First-principles data

AgBC4N4 in P-43m, No. 215 by r2SCAN → electron band mass 2.56 m_e